Calculations on Co3Pd5 in P4/mmm with MEAM (force field) yield a V/N of 13.4 Å³ per atom.